Calculated properties

transition-state theory on PBEsol with r²SCAN+rVV10's prefactor run on lone Fe ad-atom on Pt(100) (remark: the same calculation in r2SCAN+rVV10 missed its lab check on barriers) finished: Γ_hop per path in the easiest direction at 25 °C = 5.8e-09 s⁻¹, Γ_hop per path in the easiest direction at 100 °C = 9.1e-05 s⁻¹, Γ_hop per path in the easiest direction at 250 °C = 5.5 s⁻¹, Γ_hop per path in the easiest direction at 400 °C = 2500 s⁻¹
transition-state theory on r²SCAN+rVV10 run on isolated Cl adatom on clean wurtzite ZnO(10-10) (remark: this method missed its lab check on barriers; may depend on the cell and k-mesh) finished: Γ_hop per path in the easiest direction at 25 °C = 2.6e+07 s⁻¹, Γ_hop per path in the easiest direction at 100 °C = 3e+08 s⁻¹, Γ_hop per path in the easiest direction at 250 °C = 4.9e+09 s⁻¹, Γ_hop per path in the easiest direction at 400 °C = 2.3e+10 s⁻¹
transition-state theory on RPBE run on isolated Ru_ad on Ni(111) (biaxial tension, ε = 1.5%) (remark: not checked against measurements) finished: Γ_hop per path in the easiest direction at 25 °C = 7.3e+10 s⁻¹
transition-state theory on RPBE with PBEsol's prefactor run on isolated Co_ad on Ti(0001) (biaxial tension, ε = 3%) (remark: not checked against measurements; the adatom is metastable, as it's lower once it enters or rearranges the surface; functionals disagree on its spin) finished: Γ_hop per path in the easiest direction at 25 °C = 1.1e+09 s⁻¹, Γ_hop per path in the easiest direction at 100 °C = 5.3e+09 s⁻¹, Γ_hop per path in the easiest direction at 250 °C = 3.3e+10 s⁻¹, Γ_hop per path in the easiest direction at 400 °C = 9.2e+10 s⁻¹